Simulation summary

With HSE06, we obtain for a complex of Ga at a substitutional site and Cr at an interstitial site in diamond cubic Si (charge 0, spin 5/2, about C3v symmetry, nucleus: Si with 4 Si at 2.36 Å, 4.53 Å from the atom with the most spin, mean of 3 alike) (remark: the isotropic part lacks core polarization) an isotropic hyperfine constant a(²⁹Si) of -2.78 MHz and an anisotropic HF interaction constant b for ²⁹Si (defined by A∥ = a + 2b) of -0.19 MHz.

Calculations on an O atom (bonded to 1 Ga and 3 Zn; 2.98 Å from the defect) at an O vacancy holding one H (charge +1; as H on metal; the missing O was bonded to 4 Zn; nearest metals Zn at 1.7 Å, Zn at 1.9 Å, Zn at 2.1 Å, Zn at 2.4 Å and Zn at 3.4 Å) in amorphous ternary oxide containing gallium and zinc in a mole ratio of 1 to 2 with r²SCAN (remark: not checked against measurements; a learned potential made the glass; without the cell's charged background, about 0.2 eV higher per unit of positive charge; with the core hole its sign may differ) yield a ΔEB(O 1s, initial state) with respect to the pristine-film O average of 0.40 eV and an initial-state O 1s core-level shift (CLS) from the same atom's binding energy in the pristine structure of -0.04 eV.

Calculations on a surface In atom (bonded to 5 O, and to I of the adsorbate; 0.8 Å below the adsorbate-free surface's top heavy atom) beside reacted SiH2I2 (split into H2ISi (on O) and I (on In)) on adsorbate-free In2O3(111) in the bixbyite structure (adsorbed at a surface density of 0.56 × 10¹⁴ per cm²) with HSE06 ΔSCF on r2SCAN+rVV10 geometries (remark: its lab check passed, but had no case like this; other products may be lower) yield an In 3d5/2 chemical shift referenced to the substrate's own In 3d5/2 line of -0.18 eV.

With r2SCAN molecular dynamics, we obtain for one impact of a neutral 25 eV F atom on reconstructed amorphous SiO2 with F (normal incidence, impact line 0.56 Å from a F atom 1.4 Å below the top and 0.92 Å from a Si atom 2.3 Å below the top, slab at 0 K) (remark: the slab is thin for this impact; one trajectory, not a mean; a learned potential made the glass) a largest depth attained by F along the inward normal from the uppermost host atom (negative above it) of 1.88 Å.

Calculations on an I atom (bonded to Hf of the surface) of intact adsorbed SiI4 on surface-hydroxylated m-HfO2(-111) (2.3 OH_t and 2.3 OH_br per nm²) (adsorbed at a surface density of 0.76 × 10¹⁴ per cm²) with HSE06 ΔSCF on r2SCAN+rVV10 geometries (remark: not checked against measurements; partly dissociated, with a bond stretched by over 18%; at best metastable, as a reacted form is lower) yield a chemical shift ΔEb of the iodine 3d5/2 binding energy relative to iodine bonded to silicon in SiI4 vapour of -2.49 eV.

Calculations on the (001) face of CuAu in P4/mmm, tetragonal (CuAu-type (L1₀) slab, 17.9 Å thick, 1×1 lateral cell, relaxed, interlayer spacing at the cut 1.79 Å, Cu and Au terminations on opposite faces, topmost Au atom of the Au-terminated surface) with r²SCAN yield an outward displacement from the ideal bulk position of -0.02 Å, a magnitude of the lateral shift from the unrelaxed bulk position of 0.00 Å, a Bader charge of -0.22 e and a closest Au-Cu contact of 2.667 Å.

With r²SCAN, we obtain for an O atom (bonded to 3 In and 1 Zn; 3.57 Å from the defect) at an O vacancy with one H 2.9 Å away (charge -1; as H on metal; the missing O was bonded to 1 In, 1 Ga and 2 Zn; the metals nearest to the vacant site are Ga at 1.7 Å, In at 1.9 Å, Zn at 2.2 Å, Zn at 2.3 Å and In at 3.6 Å) in amorphous indium gallium zinc oxide with an atomic ratio of In:Ga:Zn = 3:2:1 (remark: such values missed their lab check; a learned potential made the glass; it may ionize in a larger cell; metals trap two of the electrons, and in HSE06 such forms are almost never as stable as charge +1) a ¹⁷O QCC (C_Q) of 2.24 MHz and a η (EFG) of 0.75.

With PBEsol on HSE06 geometries, we obtain for substitutional Tc on the Si site in beta-Si3N4 (charge +2, spin 1/2, about Cs symmetry, nucleus: N with 2 Si at 1.78 to 1.81 Å and 1 Tc at 1.82 Å, 1.82 Å from the atom with the most spin, mean of 2 alike) a ¹⁴N Fermi contact hyperfine constant of -2.87 MHz, a ¹⁴N anisotropic hyperfine constant b (A∥ = a + 2b) of 1.64 MHz, a quadrupolar coupling constant CQ for nitrogen-14 of 0.69 MHz and an integrated spin magnetization in the atom's Voronoi volume of 0.022 electrons.